DFT results

| Compound | Case | Method | Remark | Bader charge of O (ground state) [e] | Bader charge of O (with the core hole, counting its charge) [e] |
|---|---|---|---|---|---|
| α-cristobalite SiO2(101) slab with single (Q3) silanols at a coverage of 4.9 nm⁻² | surface O atom (bonded to H and Si, and to Hf of the adsorbate; level with the adsorbate-free surface's top heavy atom) beside the adsorbed product of the step O-HfBr3* + NH3 → O-HfBr2(NH2)* + HBr (earlier: HfBr4 binds at O-H and loses Br as HBr), coverage 0.61 per nm² | r²SCAN on r²SCAN+rVV10 geometries | the product may have lower forms | -1.46 | -1.05 |